When La4Fe4Si3Ge5 in Cm is calculated with HSE (remark: doubtful: it includes the strain energy of another functional's geometry), the formation energy referenced to the P21/m phases of LaFeSi$_2$ and LaFeGe$_2$ is -11.24 meV/atom.